Calculated properties

[LAK on r2SCAN geometries] low-density non-crystalline InGaZnO₄ (mass density 4.75 g/cm³), Ga atom (neighbours O at 1.86, 1.89, 1.92, 1.97 and 2.05 Å; nearest metal Ga at 2.75 Å; 4.2 Å from the defect) at interstitial H (charge 0; as H on metal; nearest metals Zn at 1.6 Å, Ga at 3.5 Å, Ga at 4.1 Å, Ga at 4.2 Å and In at 4.4 Å) (remark: a learned potential made the glass; the isotropic part lacks core polarization; this form is never the stable one in HSE06): A_iso(⁶⁹Ga) = -34.2 MHz, smallest-magnitude ⁶⁹Ga A-tensor principal value = -32.7 MHz, intermediate-magnitude ⁶⁹Ga A-tensor principal component = -34.7 MHz, principal value of A(⁶⁹Ga) with the largest magnitude = -35.2 MHz